## SrPb2I6 in P-31m
an optimally tuned hybrid (PBE-based, with a spin-orbit correction) results
theoretical smallest vertical gap minus fundamental gap at the optimally tuned hybrid level: 0.00 eV

## cubic antiperovskite Ca3SbN
HSE results
formation energy per atom: -1.16 eV per atom

## RbTlF4 in Pbcm
r²SCAN results
formation energy per atom: -2.40 eV per atom

## Ni3InGa2 in P6/mmm
r²SCAN results
phonon-limited resistivity at room temperature along the most conductive direction (r2SCAN): 3.78 μΩ cm
resistivity ratio of the least conductive to the most conductive direction at the r2SCAN level: 7.32
Ziman resistivity ρe-ph at T = 77 K (r²SCAN): 1.42 μΩ cm
temperature coefficient of the phonon-limited resistivity at room temperature in r2SCAN: 0.36 % per K
electron momentum relaxation time at room temperature (Drude model): 18.1 fs
plasma energy ħω_p (r2SCAN): 5.51 eV

## TaRe2Al in Fm-3m
GGA-PBEsol results
resistivity ρ at 300 K: 11.2 μΩ cm

## RbYO2 in R-3m
r²SCAN+rVV10 results
volumetric mass density: 5.08 g/cc
energy above the lowest-energy combination of other phases: -133 meV per atom
cohesion energy: 5.74 eV per atom

## TlPbBr2Cl in Cmcm
r²SCAN+rVV10 results
average volume per atom: 32.6 Å³ per atom

## NbOBr3 in Ama2
r²SCAN+rVV10 results
formation energy per atom: -1.47 eV per atom
experiment: NbOBr3 (phase not stated): formation enthalpy -179.3 kcal/mol (298 K)